First-principles data

HSE06 hybrid DFT gives Ni2Ti2GeSi (space group P-4m2) a calculated E_gap of 0.94 eV. r2SCAN meta-GGA gives Ga8Cu2La (space group I4/mmm) a G of 39 GPa and a Young's modulus of 101 GPa. GGA-PBEsol predicts that Cs3B7O12 (space group R3m) has a density of 3.64 g/cm³. r2SCAN meta-GGA gives Ga2NiMgCu4S8 (space group I-4m2) a bulk modulus B_0 of 80 GPa. PBEsol, of the electrons alone, at long wavelengths predicts that Be2CuBS4 (space group Pmn2_1) has a refractive index of 2.605 and a birefringence Δn of 0.031. r²SCAN+rVV10 gives Tl2SrSb4Si4O20 (space group Pc) a G of 55 GPa and a Young's modulus of 136 GPa. r2SCAN meta-GGA gives Ru2LaAs2 (space group I4/mmm) a density of 8.56 g/cm³, a decomposition energy (negative if stable) of 4 meV per atom, a cohesive energy E_c of 5.31 eV/atom and a DOS at the Fermi level of 0.47 per eV per atom. HSE06 hybrid DFT predicts that Al4Li16SiTe12 (space group I23) has a ΔE_f of -0.90 eV/atom. r2SCAN meta-GGA predicts that Cd2OSe (space group I-42d) has a G of 15 GPa and a Young's modulus of 43 GPa. r²SCAN+rVV10 predicts that CdAl2SiP4 (space group I-42m) has a ΔE_f of -0.50 eV/atom. r2SCAN meta-GGA predicts that Zr2MgH6 (space group R-3m) (spin-orbit: if heavy) has a r2SCAN square-wire resistivity ρ (w = 8 nm, T = 300 K, any SOC correction included) of 20.6 μΩ·cm. HSE06 hybrid DFT predicts that Lu3YO6 (space group R3) has a calculated direct gap E_g^dir of 5.96 eV, a calculated fundamental gap including spin–orbit effects of 5.93 eV, a density of 8.48 g/cm³ and a decomposition energy (negative if stable) of 49 meV per atom. r2SCAN meta-GGA predicts that Ta3Ti3C4N2 (space group P-3m1) has a bulk modulus B_0 of 307 GPa. r²SCAN+rVV10 gives TiNb5SnTe (space group Fmmm) (remark: the magnetic order is undecided) a site magnetic moment (max.) of 0.19 Bohr magnetons, a μ_0M_s of 0.00 T, an absolute spin polarisation at the Fermi level of 0.00 % and an energy of the lowest non-ferromagnetic order relative to the ferromagnetic state of -1 meV per magnetic atom. r2SCAN meta-GGA gives Be2K2Si3O9 (space group P2_1/c) an electronic contribution to the dielectric constant of 2.41, a lowest zone-centre optical mode frequency of 70 1/cm, an ω_max(Γ) with LO–TO splitting of 1167 1/cm and a mean polar phonon frequency of 148 1/cm. r2SCAN meta-GGA predicts that the Au3Pd2Hf (100) surface (space group C2/m) has a surface energy of 1.20 J/m2. HSE06 hybrid DFT predicts that MgCdGeO4 (space group P4122) (carriers: electrons) has a smallest HSE06-calculated vertical energy difference between the electron band and the next band near the CB edge of 2.51 eV and a smallest vertical energy difference, up to 5 eV, between the electron band and the next band near the conduction band edge in HSE06 of 2.51 eV. GGA-PBEsol gives the InMg2Ac (331) surface (space group Fm-3m) a surface energy of 0.66 J/m2. r2SCAN meta-GGA predicts that ordered Rb0.5K0.5Au2 (space group F-43m) has an intermediate-to-maximum principal plasma frequency ratio of 1, an α_sol (flat surface) of 38 %, a visible light transmittance of a film 10 nm thick of 59 %, a localised surface plasmon Q factor (−ε_1/ε_2) for 633 nm light of 1.12, a reflectance (633 nm) of 64 % and a difference in reflectivity between polarization directions at a wavelength of 633 nm of 0 points. r2SCAN meta-GGA predicts that ErCoGa (space group Pnma) has a width of the photon-energy range with indefinite permittivity of 0.00 eV, a chroma √(a*² + b*²) of 2, a L* of 76, a CIELAB a* of -1, a b* value of 2 and a smallest principal value of ħω_p of 1.90 eV. strained cells' stresses (r²SCAN+rVV10) predicts that AgSi2P3 (space group Cc) (temperature: 600, bands: hse06, carriers: electrons, doping: 19) has a longitudinal modulus used as AMSET input of 160 GPa. r2SCAN meta-GGA gives the ordered Ge0.5Si0.5B3 (010) surface (space group Imma) (remark: may be polar) a surface energy of 1.93 J/m2. vdW-DF-cx gives GaSe (space group P-3m1) a ΔE_f of -0.54 eV/atom. As measured, GaSe (phase not stated) has a formation enthalpy of -35 kcal/mol (298 K, combustion calorimetry). r²SCAN's bands fitted to HSE06's (with spin-orbit coupling) gives Cu3Hg2Ga3Ge4Te16 (space group P-4) (temperature: 600, bands: hse06, carriers: electrons, doping: 19) a band-gap energy of the bands employed, from HSE06 with spin-orbit coupling (SOC) of 0.93 eV.